Computed values

r2SCAN meta-GGA gives CrNi9Ga2 in P4/mmm a ⟨V_Bader⟩(Cr) of 9.5 Å³, a ⟨V_Bader⟩(Ni) of 11.1 Å³ and a ⟨V_Bader⟩(Ga) of 10.9 Å³.

r2SCAN meta-GGA gives V2WSi2 in P4/mbm a real part of the relative permittivity at 633 nm of 0.90 and an ε″(633 nm) of 19.